Computed values

With r²SCAN, we obtain for the 11 non-hydroxyl O atoms (those within 4 Å of the defect) at interstitial H (charge -1; as a hydroxyl; nearest metals Zn at 2.4 Å, Zn at 2.5 Å, Zn at 2.5 Å, Zn at 2.5 Å and In at 3.1 Å) in amorphous indium-zinc oxide (1:2 In:Zn) (remark: not checked against measurements; a learned potential made the glass; it may ionize in a larger cell; metals trap two of the electrons, and in HSE06 such forms are almost never as stable as charge +1; includes a lasting rearrangement of the glass; without the cell's charged background, about 0.2 eV higher per unit of positive charge) an average initial-state O 1s core-level binding energy shift relative to the same atoms in the defect-free structure of 0.03 eV.
With r²SCAN, we obtain for the 12 O atoms (those within 4 Å of the defect) at an O vacancy (charge +2; the missing O was bonded to 2 In and 1 Zn; nearest metals Zn at 2.1 Å, In at 2.5 Å, In at 2.5 Å, Zn at 2.6 Å and In at 3.4 Å) in amorphous indium-zinc oxide (5:1 In:Zn) (remark: not checked against measurements; a learned potential made the glass; without the cell's charged background, about 0.2 eV higher per unit of positive charge) an average initial-state O 1s core-level binding energy shift relative to the same atoms in the defect-free structure of 0.09 eV.
With r²SCAN, we obtain for the 12 O atoms (those within 4 Å of the defect) at interstitial H (charge -1; as H on metal; nearest metals Ga at 1.6 Å, Ga at 1.8 Å, Ga at 2.8 Å, Ga at 2.8 Å and Ga at 3.0 Å) in a-Ga₂O₃ (remark: not checked against measurements; a learned potential made the glass; usually not the lowest form at this charge; includes a lasting rearrangement of the glass; without the cell's charged background, about 0.2 eV higher per unit of positive charge) an average initial-state O 1s core-level binding energy shift relative to the same atoms in the defect-free structure of 0.02 eV.
Calculations on the 13 O atoms (those within 4 Å of the defect) at an O vacancy holding one H (charge +1; as H on metal; the missing O was bonded to 1 In and 2 Ga; nearest metals Ga at 2.0 Å, In at 2.1 Å, Ga at 3.0 Å, Ga at 3.1 Å and Ga at 3.6 Å) in amorphous indium-gallium oxide (1:5 In:Ga) with r²SCAN (remark: not checked against measurements; a learned potential made the glass; without the cell's charged background, about 0.2 eV higher per unit of positive charge) yield an average initial-state O 1s core-level binding energy shift relative to the same atoms in the defect-free structure of 0.04 eV.